Computed values

sX-LDA predicts that TaLi₂NaSSe₃ (Cm) (remark: doubtful: it includes the strain energy of another functional's geometry) has an energy of mixing from Li3TaSSe3 and Na3TaSSe3 in the R3m structure of -3.505 meV/atom.